Ag2AuSn2 (P3m1), at 3 GPa by r2SCAN -> cell length a 4.566 Å, density 10.13 g/cm^3
NaNbO3 (P4mm) by r2SCAN (remark: without LO-TO splitting) -> ω_max(Γ) 674 cm-1